First-principles data

Compound & Symmetry & System & Theory & Remark & ΔH$_f$ [eV/atom] \\
\hline
GaAlN2 & P3m1 & P3m1 order with 33% unlike pairs & DFT-r2SCAN & doubtful: it includes the strain energy of another functional's geometry & -1.10 \\